With a fit to the RPA's screening (on r2SCAN's bands), we obtain for ordered Sr0.5Ca0.5As (P-62m, #189) an inverse range of the screening of 1.18 Å⁻¹.
Calculations on Na2GeTeO6 (R3, #146) with a fit to the RPA's screening (on r2SCAN's bands) yield an inverse range of the screening of 1.40 Å⁻¹.
Calculations on InSn2Br5 (indium tin bromide) (I4/mcm, #140) with a fit to the RPA's screening (on r2SCAN's bands) yield an inverse range of the screening of 1.17 Å⁻¹.
With a fit to the RPA's screening (on r2SCAN's bands), we obtain for alpha-HgI2 (P42/nmc) an inverse range of the screening of 1.14 Å⁻¹.
Calculations on β-LiAsSe2 with a fit to the RPA's screening (on r2SCAN's bands) yield an inverse range of the screening of 1.18 Å⁻¹.
Calculations on GeSeS (Cc, #9) with a fit to the RPA's screening (on r2SCAN's bands) yield an inverse range of the screening of 1.18 Å⁻¹.
With a fit to the RPA's screening (on r2SCAN's bands), we obtain for zinc selenocyanate (Zn(SeCN)2) (P212121, #19) an inverse range of the screening of 1.15 Å⁻¹.
With a fit to the RPA's screening (on r2SCAN's bands), we obtain for cesium auride (CsAu) (Pm-3m, #221) an inverse range of the screening of 1.16 Å⁻¹.
With a fit to the RPA's screening (on r2SCAN's bands), we obtain for Hg3SbS4Cl (R3, #146) an inverse range of the screening of 1.23 Å⁻¹.
With a fit to the RPA's screening (on r2SCAN's bands), we obtain for SrGa2AsH2 (Cm, #8) an inverse range of the screening of 1.16 Å⁻¹.
With a fit to the RPA's screening (on r2SCAN's bands), we obtain for CsAgTe (cesium silver telluride) (P63/mmc, #194) an inverse range of the screening of 1.12 Å⁻¹.
With a fit to the RPA's screening (on r2SCAN's bands), we obtain for potassium dicyanamide (KC2N3) (P2/c, #13) an inverse range of the screening of 1.36 Å⁻¹.
Calculations on SrAgAs (strontium silver arsenide) (P63/mmc, #194) with a fit to the RPA's screening (on r2SCAN's bands) yield an inverse range of the screening of 1.23 Å⁻¹.
With a fit to the RPA's screening (on r2SCAN's bands), we obtain for LiSrSb (lithium strontium antimonide) (Pnma, #62) an inverse range of the screening of 1.14 Å⁻¹.
Calculations on cotunnite (lead(II) chloride) with a fit to the RPA's screening (on r2SCAN's bands) yield an inverse range of the screening of 1.25 Å⁻¹.
With a fit to the RPA's screening (on r2SCAN's bands), we obtain for melilite-type Na2LiBe2F7 an inverse range of the screening of 1.45 Å⁻¹.